Simulation summary

Ti_i in amorphous Si$_4$O$_5$N$_2$, charge +1, mean over cells' lowest sites by DFT-r2SCAN (remark: this method missed its lab check; a learned potential made the glass) => nearest-neighbor distance of Ti 1.89 Å